Calculated properties

With HSE06, we obtain for a defect pair of aluminum-site zirconium and aluminum-site zirconium in wurtzite AlN (space group No. 186) (charge -1, spin 1/2, about Cs symmetry, nucleus: Al with 4 N at 1.80 to 1.92 Å, 3.2 Å from the atom with the most spin, mean of 2 alike) an aluminum-27 nuclear quadrupole coupling eQV_zz/h of -5.01 MHz, an electric field gradient asymmetry parameter of 0.68, a site spin magnetisation (Voronoi-cell integration) of 0.007 electrons, a s-orbital spin population in the atom's PAW sphere of 0.002 electrons, a spin-up minus spin-down p occupation in the atom's PAW sphere of 0.002 electrons and a d-projected spin magnetization within the atom's PAW sphere of 0.001 electrons.
With r²SCAN on HSE06 geometries, we obtain for an interstitial silver atom in corundum (Al2O3) (charge 0, spin 1/2, about C3 symmetry, nucleus: Al with 3 O at 1.78 Å and 1 Ag at 2.17 Å, with the most spin) (remark: this charge is never the stable one) an aluminum-27 nuclear quadrupole coupling eQV_zz/h of -18.1 MHz and a site spin magnetisation (Voronoi-cell integration) of 0.308 electrons.